an extra Sb atom in amorphous La2O3, charge +5, Fermi level at mid-gap, mean over cells' lowest sites by PBEsol on r²SCAN geometries (remark: not checked against measurements; a learned potential made the glass; charge or spin leaves the guest in some cells; an electronic state is unsure; the glass settled further in some cells) → solution energy relative to bulk Sb 1.69 eV, solution energy relative to an isolated Sb atom -1.41 eV
RhAl (Pm-3m), Cr_{Rh} center, chemical-potential range limited by precipitation of the pure elements or by vacancies forming spontaneously, without other compounds as competing phases by RPBE on r²SCAN geometries (remark: not checked against measurements) → dissolution energy of Cr from bulk Cr (Rh-rich) 1.92 eV, dissolution energy of Cr from bulk Cr (Al-rich) 0.33 eV
WC (P-6m2), Au_{i} center by optB86b-vdW on r²SCAN geometries (remark: not checked against measurements; it pushes an atom of C off its site) → solution energy of Au relative to bulk Au 13.25 eV
W (Pm-3n), Br trapped at a vacancy, the lowest of the inequivalent W sites, Br next to 10 W, including the vacancy's formation, Br taken from Br2 gas by r²SCAN+rVV10 on rescaled r²SCAN geometries (remark: not checked against measurements) → E_sol (no ZPE) 4.95 eV, dissolution energy with r2SCAN zero-point correction 4.97 eV